Calculated properties

Formula, Symmetry, System, Theory, Remark, Ionization potential (IP) [eV]
yttrium orthoniobate, P2/c, "(001) surface plane, 13.1 Å thick film", GGA-PBEsol, -, 7.24
ordered In0.75Ga0.25Te0.25Se0.75, Cm, "ultrathin sheet, layer count 1", HSE06@PBE, doubtful, 6.17
LiLa2TaO6, P21/c, "(010) surface plane, 5.8 Å thick film", vdW-DF-cx, -, 5.08
Ge5SiP6, -, ultrathin sheet, GGA-PBEsol, -, 5.67